When the Be_Al–v_N pair in wurtzite aluminum nitride [P6₃mc] (charge 0, atom: Be with 3 N at 1.71 Å, part of the defect) is calculated with r²SCAN ΔSCF (remark: such values missed their lab check, which had only other elements), the core-level Be 1s binding-energy shift (relative to Be on Al's site at charge -1) is 0.69 eV.
When the Be_C defect in 4H-silicon carbide (4H polytype, charge -2, on the C site with 4 Si at 1.89 Å, atom: Be with 4 Si at 1.95 Å, part of the defect) is calculated with r²SCAN ΔSCF (remark: such values missed their lab check, which had only other elements; metastable, as the same atoms form a lower defect), the core-level Be 1s binding-energy shift (relative to Be on Si's site at charge -2) is -4.17 eV.